Compound & System & Theory & Remark & Result \\
\hline
antipolar orthorhombic (Pbca) Hf0.75Zr0.25O2 with Sc on 6.25% of the cation sites and compensating vacancies on 1.56% of the O sites & stress-free, one quasi-random Hf23Zr7Sc2O63 cell & DFT (LDA) & not checked against measurements & shortest edge of the pseudocubic cell 4.958 Å; middle edge of the pseudocubic cell 5.020 Å; longest edge of the pseudocubic cell 5.177 Å \\
missing In atom near the interface of Al$_{2}$O$_{3}$ on In$_{0.5}$Ga$_{0.5}$As(001) terminated by cations & 9.3 Å into the In0.5Ga0.5As from interface 2, the lower cation-terminated (001) face of In0.5Ga0.5As against Al2O3, at a site bonded to 4 As & TASK & one site in one model; the defect moves or rebonds away from this site; not converged with the cell's size; the same calculation in HSE06 missed its lab check & effective correlation energy U (charge +1) 1.04 eV; effective correlation energy U (charge 0) -0.83 eV; effective correlation energy U (charge -1) 0.54 eV \\